Calculated properties

## CsPbInBr4 in I4mm, No. 107
r2SCAN+rVV10 results
volume: 41.7 Å³ per atom

## La6Sn2SbSe3 in C2/m
r2SCAN+rVV10 results
volume: 31.9 Å³ per atom

## ZrInBi in P4/nmm
r2SCAN+rVV10 results
volume: 25.6 Å³ per atom

## LaNi3Pd2 in P6/mmm, No. 191
r²SCAN results
volume: 16.0 Å³ per atom